formula  space group  case  method  surface energy [J/m2]
FeSbS  P21/c  (11-1) surface, no spin  r2SCAN+rVV10  1.41
L12 LuGa3 (111)  -  -  GGA-PBE  0.84
Ba3Y4O9 (11-26)  R3, #146  -  r²SCAN  1.09
KSrAl5Ge (001)  P4/nmm, #129  -  r2SCAN+rVV10  0.19
TiPdPt2 (112)  P4/nmm, #129  -  r²SCAN  1.84
ScZrOs2 (311)  Fm-3m, #225  -  r²SCAN  2.49
cubic LaH2 (331)  -  -  GGA-PBE  0.79
Lu4In2Se7 (010)  Amm2, #38  -  r2SCAN+rVV10  0.45